compound, symmetry, case, experiment, method, remark, electron band mass [m0]
GeSi2O6, "C2, no. 5", -, -, r2SCAN, -, 0.52
BeLu2P2S, "P-6m2, no. 187", -, -, PBEsol, -, 0.55
BAlN2, "P3m1, no. 156", -, -, optB86b-vdW, -, 0.50
Ca2WMoO8, "C2, no. 5", -3.6% uniaxial strain along [010], -, PBE, doubtful, 4.32
Cs2Ge2Cl3I3, P-4m2, -, -, PBEsol, -, 0.10
Mg2GeZn2O5, "R3m, no. 160", -, -, PW91, -, 0.27
Ge3Si3N8, "Cc, no. 9", at 10 GPa, -, PBE, -, 0.41
PbSe, "Cmcm, no. 63", -, PbSe (Fm-3m): electron mass = 0.3 m_e (density-of-states), rev-vdW-DF2, -, 0.12
TiSiC2, "P3m1, no. 156", -, -, PBE, -, 0.93
beta-Si3N4, -, +4.5% shear strain between [11-20] and [1-100], "Si3N4 (amorphous): electron mass = 0.5 m_e (film, approximate value)", PBEsol, -, 0.50
GeSe, -, sheet, -, PBE, doubtful, 0.19
ZnSnO2, P4mm, -, -, r2SCAN, -, 0.53